DFT results

4H-SiC(000-1) that is otherwise covered with H, reaction NH2* → NH2(g) (desorption of a radical) at a surface C atom, C-H at a neighbouring site, 0.98 nm² periodic surface cell; RPBE//r²SCAN+rVV10 (remark: not checked against measurements); desorption energy 2.97 eV